First-principles data

Formula; Symmetry; Case; Theory; Remark; p-projected spin magnetization within the atom's PAW sphere [electrons]
α-Al2O3; -; nitrogen–calcium complex (N_{O}–Ca_{Al}), charge +1, spin 1/2, about C1 symmetry, nucleus: O with 4 Al at 1.82 to 2.02 Å, 2.71 Å from the atom with the most spin; HSE06; this charge is never the stable one; 0.018
beta-Ga2O3; C2/m; Cl on O's site next to N on O's site, charge +1, spin 1/2, on the O site with 3 Ga at a mean 1.91 Å and the O site with 3 Ga at a mean 1.87 Å, about C1 symmetry, nucleus: N with 3 Ga at 1.89 to 1.93 Å, part of the defect and with the most spin; HSE06; -; 0.576
MgO; Fm-3m; Co on Mg's site, charge 0, spin 3/2, about D2h symmetry, nucleus: O with 5 Mg at 2.08 to 2.10 Å and 1 Co at 2.13 Å, 2.13 Å from the atom with the most spin, mean of 4 alike; HSE06; -; 0.034
monoclinic HfO2; -; lutetium–carbon complex (Lu_{Hf}–C_{O}), charge +2, spin 1/2, on the O site with 3 Hf at a mean 2.08 Å, about C1 symmetry, nucleus: O with 4 Hf at 2.12 to 2.28 Å, 2.56 Å from the atom with the most spin; HSE06; -; 0.010